When the reaction O-[C3H9Si]* + Hf(MeCp)2Me2 → O-Hf(MeCp)2Me* + [C3H9Si]Me (Hf(MeCp)2Me2 = dimethylbis(methylcyclopentadienyl)hafnium) at a full inhibitor layer of (dimethylamino)trimethylsilane (bound by SiMe3(NMe2) + H* → SiC3H9* + C2H7N; 2.8 per nm²) on amorphous SiO₂ surface with an OH density of 4.1 nm⁻² (1.45 nm² cell, gas at 10 Pa) is calculated with transition-state theory on HSE06-D3(BJ)//r²SCAN+rVV10 (remark: not checked against measurements; a higher saddle may lie on the way; one patch of a glass that a learned potential made; the slab has a lower form; with estimated vibrations), the lg(k/s⁻¹) for the reaction starting from the adsorbed state, 250 °C is -19.0.
When the reaction HexSH → C6H13S* + H* (by S-H scission; HexSH = hexanethiol) on amorphous HfO₂ surface with an OH density of 6.7 nm⁻² (1.19 nm² cell, gas at 10 Pa) is calculated with transition-state theory on HSE06-D3(BJ)//r²SCAN+rVV10 (remark: r2SCAN+rVV10 missed its lab check on sticking probabilities; one patch of a glass that a learned potential made; other bonds change too; with estimated vibrations), the lg(k/s⁻¹) for the reaction starting from the adsorbed state, 250 °C is 9.2.
When the reaction N-H* + WCl5 → N-WCl4* + HCl at a full inhibitor layer of acetic acid (bound by AcOH + NH2* → C2H3O2* + NH3; 4.3 per nm²) on amorphous Si3N4 with 4.3 NH2 and 4.3 NH per nm² (1.16 nm² cell, gas at 10 Pa) is calculated with transition-state theory on optB88-vdW//r²SCAN+rVV10 (remark: not checked against measurements; its edge-sharing tetrahedra may be unusually reactive; one patch of a glass that a learned potential made; the slab has a lower form; with estimated vibrations), the lg(k/s⁻¹) for the reaction starting from the adsorbed state, 400 °C is -0.8.
We ran transition-state theory on ωB97M-V//r²SCAN+rVV10 on the reaction SiMe2(nBu)(NMe2) → SiMe2(nBu)* + NMe2* (SiMe2(nBu)(NMe2) = butyl(dimethylamino)dimethylsilane) on amorphous Al2O3 with 7.2 OH per nm² (2.22 nm² cell, gas at 10 Pa) (remark: r2SCAN+rVV10 missed its lab check on sticking probabilities; one patch of a glass that a learned potential made; the slab has a lower form; with estimated vibrations) and found that its lg(k/s⁻¹) for the reaction starting from the adsorbed state, 250 °C is -3.3.